First-principles data

At the r2SCAN meta-GGA level, an O atom (bonded to 1 In, 1 Ga and 1 Zn; 3.11 Å from the defect) at an O vacancy (charge +2; the missing O was bonded to 2 In and 1 Ga; nearest metals Ga at 2.1 Å, In at 2.4 Å, In at 2.8 Å, Ga at 3.5 Å and In at 3.8 Å) in amorphous InGaZnO4 (cooled at 270 K/ps) (remark: not checked against measurements; a learned potential made the glass; includes a lasting rearrangement of the glass; without the cell's charged background, about 0.2 eV higher per unit of positive charge; with the core hole its sign may differ) shows an O 1s XPS binding energy shift (initial-state approximation) referenced to the mean of all O sites in the defect-free film of -0.14 eV and an initial-state chemical shift of the O 1s XPS binding energy from the same atom's defect-free value of 0.01 eV.